DFT results

tetragonal Th3O2S3 (I4/mmm) / r2SCAN+rVV10 / density 8.32 g/cm³ / energy relative to competing phases 143 meV/atom / cohesive energy per atom 7.14 eV/atom / total DOS at the Fermi energy 0.56 per eV per atom
AlW(BO3)2 (R-3), temperature: 300, grain: 20, mass of: Al, mass: 183.8 / Boltzmann equation in r2SCAN+U, with Al's mass set to 183.8 (remark: without scattering by spins) / lattice thermal conductivity along the b axis at 300 K (BTE, r2SCAN+U) with the atomic mass of one element modified 28.70 W/m·K / κph ∥ c (300 K, phonon BTE, r2SCAN+U, mass of one atomic species changed) 22.55 W/m·K / κl,avg (grain size 20 nm, T = 300 K, BTE/r2SCAN+U, mass of one species changed) 5.86 W/m·K